Simulation summary

[one-shot HSE06 on r²SCAN+rVV10 orbitals and geometries] bulk non-polar orthorhombic (Pbcn) HfO2 (remark: not checked against measurements): energy with respect to the bulk monoclinic (P21/c) phase = 65.4 meV per cation
[one-shot HSE06 on r²SCAN+rVV10 orbitals and geometries] bulk tetragonal (P42/nmc) Hf0.5Zr0.5O2 (remark: not checked against measurements): energy with respect to the bulk monoclinic (P21/c) phase = 125.9 meV per cation